Computed values

copper impurity at the Σ5 (310)[001] symmetric tilt boundary in fcc iridium, with 1.07 solute atoms per square nanometre | PBEsol (remark: the same calculation in r2SCAN missed its lab check) | solute segregation energy from its most stable site in bulk Ir to the most favourable segregation site (negative for exothermic segregation) -0.23 eV